Computed values

Compound  Case  Functional  Shortest S–Ga distance around S (×4) [Å]  Force constant k of the S–Ga stretch (4 nearest Ga atoms) [eV/Å²]
cubic gallium phosphide  S_P defect, q = +1  DFT-r2SCAN  2.46  2.6